DFT results

compound	case	functional	remark	result
amorphous SiO2 with 4.1 OH per 100 Å² of surface	reaction O-H* + RuO4 → O-RuO3(OH)* at a full inhibitor layer of methanesulfonic acid (bound by MeSO3H + OH* → CH3SO3* + H2O; 3.4 per nm²), less one molecule per cell,, 1.45 nm² cell, gas at 10 Pa	transition-state theory on optB88-vdW//r2SCAN+rVV10	not checked against measurements; one patch of a glass that a learned potential made; the product can fall back, so it assumes a further step that takes 1 s; the slab has a lower form; with estimated vibrations	log10 of the net rate per site in s⁻¹, ignoring competing reactions (150 °C) -19.1; log10 of the net rate per site in s⁻¹, ignoring competing reactions (250 °C) -17.8; log10 of the net rate per site in s⁻¹, ignoring competing reactions (350 °C) -16.9
clean Ru(0001) surface	reaction Hf(NEtMe)4 → C12H31HfN4* + H* (by C-H scission; Hf(NEtMe)4 = tetrakis(ethylmethylamido)hafnium) at a full inhibitor layer of pyridine (bound by pyridine → pyridine*; 2.5 per nm²), less one molecule per cell,, 1.57 nm² cell, gas at 10 Pa	transition-state theory on rev-vdW-DF2//r2SCAN+rVV10	not checked against measurements; assumes that the H is carried off; with estimated vibrations	log10 of the net rate per site in s⁻¹, ignoring competing reactions (150 °C) -1.2; log10 of the net rate per site in s⁻¹, ignoring competing reactions (250 °C) -2.3; log10 of the net rate per site in s⁻¹, ignoring competing reactions (350 °C) -3.0
amorphous Ta2O5 with 4.7 OH per 100 Å² of surface	reaction O-[C4H12NSi]* + HfCl4 → O-HfCl3* + [C4H12NSi]Cl at a full inhibitor layer of bis(dimethylamino)dimethylsilane (bound by SiMe2(NMe2)2 + H* → SiC4H12N* + C2H7N; 3.1 per nm²), 1.27 nm² cell, gas at 10 Pa	transition-state theory on rev-vdW-DF2//r2SCAN+rVV10	not checked against measurements; one patch of a glass that a learned potential made; the slab has a lower form; with estimated vibrations	log10 of the net rate per site in s⁻¹, ignoring competing reactions (150 °C) -19.9; log10 of the net rate per site in s⁻¹, ignoring competing reactions (250 °C) -16.4; log10 of the net rate per site in s⁻¹, ignoring competing reactions (350 °C) -14.1
amorphous WO3 with 4.1 OH per nm² (a model of tungsten's native oxide)	reaction O-H* + HfI4 → O-HfI3* + HI, 1.46 nm² cell, gas at 10 Pa	transition-state theory on optB88-vdW//r2SCAN+rVV10	r2SCAN+rVV10 missed its lab check on sticking probabilities; one patch of a glass that a learned potential made	log10 of the net rate per site in s⁻¹, ignoring competing reactions (150 °C) 4.0; log10 of the net rate per site in s⁻¹, ignoring competing reactions (250 °C) 3.9; log10 of the net rate per site in s⁻¹, ignoring competing reactions (350 °C) 3.8; log10 of the net rate per site in s⁻¹, ignoring competing reactions (450 °C) 3.5
bare W(110)	reaction [C2H3O2]* + Mo(cht)(CO)3 → [C2H3O2]Mo(cht)(CO)2* + CO (Mo(cht)(CO)3 = tricarbonyl(cycloheptatriene)molybdenum) at a full inhibitor layer of acetic acid (bound by AcOH → C2H3O2* + ½ H2; 7.4 per nm²), 1.48 nm² cell, gas at 10 Pa	transition-state theory on r2SCAN+rVV10	not checked against measurements; an unconfirmed saddle; with estimated vibrations	log10 of the net rate per site in s⁻¹, ignoring competing reactions (150 °C) -16.1; log10 of the net rate per site in s⁻¹, ignoring competing reactions (250 °C) -14.0; log10 of the net rate per site in s⁻¹, ignoring competing reactions (350 °C) -12.4
bare Cu(111)	reaction HfCp(NMe2)3 → C11H22HfN3* + H* (by C-H scission; HfCp(NMe2)3 = (cyclopentadienyl)tris(dimethylamido)hafnium) at a full inhibitor layer of methanethiol (bound by MeSH → CH3S* + ½ H2; 6.1 per nm²), 1.48 nm² cell, gas at 10 Pa	transition-state theory on r2SCAN+rVV10	not checked against measurements; assumes that the H is carried off; other bonds change too; the inhibitors move aside, over an unknown barrier; with estimated vibrations	log10 of the net rate per site in s⁻¹, ignoring competing reactions (150 °C) -18.8; log10 of the net rate per site in s⁻¹, ignoring competing reactions (250 °C) -15.7; log10 of the net rate per site in s⁻¹, ignoring competing reactions (350 °C) -13.6
a-MoO3 surface (4.1 OH nm⁻²) representing the native oxide of molybdenum	reaction O-H* + Ru(dmpd)2 → O-Ru(dmpd)* + Hdmpd (Ru(dmpd)2 = bis(2,4-dimethylpentadienyl)ruthenium), 1.46 nm² cell, gas at 10 Pa	transition-state theory on optB88-vdW//r2SCAN+rVV10	r2SCAN+rVV10 missed its lab check on sticking probabilities; a structure isn't fully relaxed; an upper limit; from a constrained structure, not a true saddle; includes a surface proton's move; its electronic state is in doubt; one patch of a glass that a learned potential made; with estimated vibrations	log10 of the net rate per site in s⁻¹, ignoring competing reactions (150 °C) -5.6; log10 of the net rate per site in s⁻¹, ignoring competing reactions (250 °C) -2.8; log10 of the net rate per site in s⁻¹, ignoring competing reactions (350 °C) -3.0; log10 of the net rate per site in s⁻¹, ignoring competing reactions (450 °C) -3.3
amorphous Al2O3 with 7.2 OH per 100 Å² of surface	reaction [C4H4N]* + MoCl5 → Cl* + [C4H4N]MoCl4 at a full inhibitor layer of pyrrole (bound by pyrrole + OH* → C4H4N* + H2O; 2.7 per nm²), less one molecule per cell,, 1.11 nm² cell, gas at 10 Pa	transition-state theory on r2SCAN+rVV10	not checked against measurements; from a constrained structure, not a true saddle; in the adsorbed product the ligand only bridges to the surface; one patch of a glass that a learned potential made; the slab has a lower form; with estimated vibrations	log10 of the net rate per site in s⁻¹, ignoring competing reactions (250 °C) 3.1; log10 of the net rate per site in s⁻¹, ignoring competing reactions (400 °C) 4.1; log10 of the net rate per site in s⁻¹, ignoring competing reactions (550 °C) 4.0